First-principles data

crystal, space group, method, elastic constant (C44) [GPa], elastic constant (C55) [GPa], elastic constant (C66) [GPa], elastic constant (C14) [GPa], elastic constant (C15) [GPa], elastic constant (C16) [GPa]
disodium disulfate (Na₂S₂O₇), "P1̄, No. 2", r²SCAN, 19.6, 12.4, 16.8, 2.6, 1.9, 0.2